Calculated properties

| Formula | Space group | Case | Functional | Result |
|---|---|---|---|---|
| orthorhombic Cd3 S2 Se1(010) surface | Imm2, No. 44 | film 6.3 angstroms in thickness | DFT (r2SCAN) | mean distance to the nearest neighbour 2.509 Å; distance between the film's outermost nuclei 4.488 Å; shortest distance between two atoms 2.470 Å |
| tetragonal Al1 In1 N5 Sc3(110) surface | I4mm, No. 107 | film 8.8 angstroms in thickness | DFT (LDA) | mean distance to the nearest neighbour 2.096 Å; distance between the film's outermost nuclei 6.886 Å; shortest distance between two atoms 1.961 Å |
| trigonal Ge1 Se1 Sn2 Te2(11-20) surface | P3m1, No. 156 | film 6.5 angstroms in thickness | DFT (PBE) | mean distance to the nearest neighbour 2.739 Å; distance between the film's outermost nuclei 4.391 Å; shortest distance between two atoms 2.564 Å |
| gamma-MoNi3(100) surface | - | film 6.2 angstroms in thickness | DFT (LDA) | mean distance to the nearest neighbour 2.436 Å; distance between the film's outermost nuclei 4.085 Å; shortest distance between two atoms 2.418 Å |
| tetragonal copper indium telluride | P-4m2, No. 115 | 2D sheet, 1L | PBE+D3(BJ) | mean distance to the nearest neighbour 2.799 Å; height between the outermost atoms 3.652 Å; lattice constant a 4.243 Å |
| orthorhombic Pb2 Se3 Sn1(100) surface | Immm, No. 71 | film 8.5 angstroms in thickness | DFT (r2SCAN) | mean distance to the nearest neighbour 2.797 Å; distance between the film's outermost nuclei 6.645 Å; shortest distance between two atoms 2.737 Å |
| monoclinic Fe1 Mn1 P2 S6 | C2, No. 5 | 2D sheet, 2-layer stack | rev-vdW-DF2 | mean distance to the nearest neighbour 2.141 Å; height between the outermost atoms 9.470 Å; mean spacing of the layers 6.317 Å |
| tetragonal Bi1 Sn1(100) surface | I-4m2, No. 119 | film 12.4 angstroms in thickness | DFT (PBE) | mean distance to the nearest neighbour 3.130 Å; distance between the film's outermost nuclei 9.862 Å; shortest distance between two atoms 3.092 Å |
| hexagonal Ca1 Cu1 P1(11-20) surface | P6_3/mmc, No. 194 | film 4.0 angstroms in thickness | DFT (PBEsol) | mean distance to the nearest neighbour 2.394 Å; distance between the film's outermost nuclei 1.871 Å; shortest distance between two atoms 2.197 Å |
| hexagonal titanium monoxide(11-20) surface | P-6m2, No. 187 | film 8.4 angstroms in thickness | DFT (PBEsol) | mean distance to the nearest neighbour 2.065 Å; distance between the film's outermost nuclei 6.784 Å; shortest distance between two atoms 1.981 Å |
| rhombohedral C1 Ge2 Si1(11-20) surface | R3m, No. 160 | film 7.1 angstroms in thickness | DFT (LDA) | mean distance to the nearest neighbour 1.994 Å; distance between the film's outermost nuclei 6.646 Å; shortest distance between two atoms 1.795 Å |
| orthorhombic Cs2 Cu1 Nb1 Se4(100) surface | Fddd, No. 70 | film 5.7 angstroms in thickness | DFT (PBEsol) | mean distance to the nearest neighbour 2.656 Å; distance between the film's outermost nuclei 6.394 Å; shortest distance between two atoms 2.273 Å |